First-principles data

yttrium oxytelluride in I4/mmm, (110) plane strained biaxially by -1% by r2SCAN meta-GGA -> hole conductivity effective mass (directional harmonic mean) 0.436 m_0, strain energy per atom 2.165 meV/atom, mean in-plane stress σ_∥ (positive = tensile) -1.838 GPa
NaCuCdS2 in P3m1, P = 3 GPa by HSE06 hybrid DFT -> V/N 19.2 A^3/atom
Sr2MgGa2As4 in C2/m by MACE-MPA-0 (machine-learned potential) (remark: without LO-TO splitting) -> maximum zone-center phonon frequency (no LO-TO splitting) 226 cm-1
CdCrSi4O10 in P4/ncc, in the MgCrSi4O10 lattice by LDA+U -> total magnetic moment per atom 0.25 μB/atom
Co2AgCu in I-4m2 by r2SCAN meta-GGA -> calculated E_gap 0.00 eV
Cd4ZnS5 in I-4m2 by DFT (PBEsol) -> polycrystalline shear wave velocity 2.039 km/s, Debye temperature from elastic constants 238.4 K
Hf8Pd4As3P in Cm by r2SCAN meta-GGA -> V/N 18.3 A^3/atom
indium in P63/mmc by SCAN -> D(E) averaged from about 0.2 eV below to about 0.2 eV above E_F 0.382 states/eV per atom
MnCr5 in Cmmm by PET-OMat-S (machine-learned potential) -> polycrystalline shear modulus in the Voigt-Reuss-Hill approximation 113.3 GPa, E_Hill 281.4 GPa, isotropic Poisson ratio (VRH) 0.241, longitudinal sound speed in the polycrystalline material 6.618 km/s, polycrystalline shear wave velocity 3.864 km/s, Debye temperature from elastic constants 565.5 K
CrPt4 in I4/m, in the CrRh4 lattice by EV93 -> calculated E_gap 0.00 eV
U2RuGa8 in P4/mmm, [001] axis strained uniaxially by +1.6% by mBEEF (remark: not the ground state; doubtful) -> total magnetic moment per atom 0.42 μB/atom
La2IrIn8 in P4/mmm, +2% uniaxial strain along [110] by DFT-LDA -> calculated E_gap 0.00 eV
CuNbO3 in C2/m, under uniaxial strain of +4.5% in the [100] direction, other dimensions fixed by r2SCAN meta-GGA -> strain energy per atom 8.096 meV/atom, uniaxial stress (tension positive) 4.725 GPa
Ti2Co3Al in R-3m by DFT (PBEsol) -> volumetric mass density 6.687 g/cc, average nearest-neighbor distance 2.459 Å, lattice parameter a 4.793 Å, c-axis lattice parameter 11.22 Å, average distance from the Al site to its 6 nearest neighbors 2.326 Å
15R-zinc sulfide, under uniaxial strain of +1.5% in the [0001] direction, other dimensions fixed by DFT (PBEsol) -> hole conductivity effective mass (directional harmonic mean) 0.420 m_0, strain energy per atom 1.722 meV/atom, uniaxial stress (tension positive) 2.174 GPa; vs experiment: unstrained ZnS (phase not stated): hole mass = 0.57 m_e (average weighted mass)
SnTe3 in P4/nmm by r2SCAN-L -> V/N 32.5 A^3/atom
NiAgCu2 in P2/m by r2SCAN meta-GGA -> lattice parameter a 4.471 Å, length of lattice vector b 2.667 Å, c-axis lattice parameter 4.494 Å, volumetric mass density 9.601 g/cc, average nearest-neighbor distance 2.603 Å, lattice parameter β (conventional cell) 108.6 degrees
CoCuAl in I4mm, [100] axis strained uniaxially by +0.75% by r2SCAN meta-GGA -> c-axis lattice parameter 8.568 Å, volumetric mass density 7.142 g/cc, average nearest-neighbor distance 2.434 Å, min. Cu–1NN distance 2.486 Å, first-shell Cu bond distance (max.) 2.860 Å
LiTaPt2 in P4/mmm by DFT (PBEsol) -> c44 111.5 GPa, isotropic Poisson ratio (VRH) 0.258, longitudinal sound speed in the polycrystalline material 3.957 km/s, polycrystalline shear wave velocity 2.261 km/s, Debye temperature from elastic constants 308.6 K
RuGaH6 in R-3 by DFT (PBEsol) (remark: doubtful: the cell is unstable against strain in DFT) -> c11 16.64 GPa, c12 67.10 GPa, c13 40.10 GPa, c33 113.6 GPa, c44 -9.11 GPa
Ni2PtAl5 in Imm2 by AM05 (remark: doubtful: it includes the strain energy of another functional's geometry) -> ΔH_f -0.50 eV/atom
hexagonal close-packed nickel, (10-10) biaxial strain, ε_∥ = -3%, ε_⊥ = 0 by MACE-MPA-0 (machine-learned potential) -> frequency of the lowest Γ-point optical mode (negative values denote imaginary frequencies) 150.2 cm-1
wurtzite magnesium sulfide in P63mc, wurtzite starting geometry by DFT (PBEsol) -> Debye temperature from elastic constants 347.5 K
Ni5Cu in P-6m2, (0001) plane strained biaxially by -0.75% by DFT-LDA -> V/N 10.1 A^3/atom
BaCu2O2 in I41/amd, [001] axis strained uniaxially by +1% by rigid-ion Morse (force field) (remark: doubtful: it relaxed to a cell whose proportions differ from the given one's by over 8%) -> strain energy per atom 0.569 meV/atom, uniaxial stress (tension positive) 1.123 GPa
Ru5Ir in Amm2, in the Fe5Ir lattice by HSE06 hybrid DFT -> D(E) averaged from about 0.2 eV below to about 0.2 eV above E_F 0.428 states/eV per atom
TiRuRhIn in F-43m by LDA (VWN) -> D(E) averaged from about 0.2 eV below to about 0.2 eV above E_F 0.159 states/eV per atom, ⟨v_F⟩ 3.354 10⁵ m/s
rock-salt indium nitride in Fm-3m, (001) plane strained biaxially by -1.6% by GFN1-xTB (tight binding) -> strain energy per atom 7.234 meV/atom, mean in-plane stress σ_∥ (positive = tensile) -5.528 GPa
SnGe4Si7 in Cm by GFN1-xTB (tight binding) -> V/N 23.5 A^3/atom
RbNbO3 in R3m, on the lattice of KNbO3 by MACE-MPA-0 (machine-learned potential) -> c44 32.80 GPa, isotropic Poisson ratio (VRH) 0.352, longitudinal sound speed in the polycrystalline material 5.540 km/s, polycrystalline shear wave velocity 2.645 km/s, Debye temperature from elastic constants 370.0 K
CuPtNi2Al2 in Amm2, [001] axis strained uniaxially by -1.6% by SCAN+rVV10 -> D(E) averaged from about 0.2 eV below to about 0.2 eV above E_F 0.395 states/eV per atom
Hf4Ti2SiGe3 in Amm2, [100] axis strained uniaxially by +2.4% by r2SCAN meta-GGA -> V/N 17.9 A^3/atom